Calculated properties

Task: estimate the ωB97M-V/SMD//B3LYP-D4 with no outer waters result for aqueous [Mn(C3H2O4)(H2O)4]⁺ (octahedral, quintet, ligand bound by 2 carboxyl O; ligand, in any protonation state: malonate).
Answer: Mn-O(carboxyl) bond order (Wiberg) 0.53, lowest Wiberg index between manganese and an aqua ligand 0.16 and largest Wiberg index between manganese and any aqua ligand 0.27